With HSE06 ΔSCF on r2SCAN+rVV10 geometries, we obtain for a surface Ga atom (bonded to 3 As, and to N of the adsorbate; 0.2 Å below the adsorbate-free surface's top heavy atom) beside intact adsorbed SiH(NMe2)3 on clean (110)-oriented GaAs surface (coverage 0.74 × 10¹⁴ cm⁻²) (remark: its lab check passed, but had no case like this; its calibration, in a metal, may not carry over) a core-level Ga 2p3/2 binding energy (from the vacuum level of the adsorbate-free surface, calibrated to one measured line) of 1121.93 eV.
With PBEsol ΔSCF on r2SCAN+rVV10 geometries, we obtain for a surface Ga atom (bonded to 5 O, and to O of the adsorbate; 1.8 Å below the adsorbate-free surface's top heavy atom) beside the adsorbed product of the step O-GaMe2* + H2O → O-GaMe(OH)* + CH4 (earlier: GaMe3 binds at O-H and loses Me as CH4) on OH-terminated β-Ga₂O₃(010) with 5.8 terminal and 5.8 bridging hydroxyls per nm² (coverage 0.73 × 10¹⁴ cm⁻²) (remark: its lab check passed, but had no case like this; its calibration, in a metal, may not carry over; the product may have lower forms) a core-level Ga 2p3/2 binding energy (from the vacuum level of the adsorbate-free surface, calibrated to one measured line) of 1122.05 eV.
With r2SCAN ΔSCF on r2SCAN+rVV10 geometries, we obtain for a surface Ga atom (bonded to 4 N, and to Al of the adsorbate; 1.1 Å below the adsorbate-free surface's top heavy atom) beside reacted AlMe3 (split into CH3Al (on Ga and N) and 2 × CH3 (on Ga)) on clean (10-10)-oriented GaN surface (coverage 1.01 × 10¹⁴ cm⁻²) (remark: its lab check passed, but had no case like this; its calibration, in a metal, may not carry over; other products may be lower) a core-level Ga 2p3/2 binding energy (from the vacuum level of the adsorbate-free surface, calibrated to one measured line) of 1121.78 eV.